Computed values

According to GGA-PBEsol, the point defect P<sub>C</sub> in 3C-SiC (No. 216) (sublattice concentration 1/16) (remark: doubtful) has a net spin magnetization integrated over the cell of 0.319 Bohr magnetons and a maximum spin magnetic moment on a single atom of 0.002 Bohr magnetons.
At the GGA-PBEsol level, the neutral point defect Va<sub>N</sub> (site 1 of 2) in beta-Sn<sub>3</sub>N<sub>4</sub> (supercell of 28 atoms) (remark: doubtful) shows a net spin magnetization integrated over the cell of 0.179 Bohr magnetons and a maximum spin magnetic moment on a single atom of 0.007 Bohr magnetons.
At the LDA level, the neutral point defect Al<sub>As</sub> (site 1 of 3) in Al<sub>3</sub>PAs<sub>2</sub> (No. 21) (supercell of 24 atoms) (remark: doubtful) shows a net spin magnetization integrated over the cell of 0.395 Bohr magnetons and a maximum spin magnetic moment on a single atom of 0.032 Bohr magnetons.
At the r²SCAN level, the neutral point defect Va<sub>Ga</sub> in a sheet of InGaSSe (supercell of 36 atoms) shows a net spin magnetization integrated over the cell of 1 Bohr magnetons and a maximum spin magnetic moment on a single atom of 0.034 Bohr magnetons.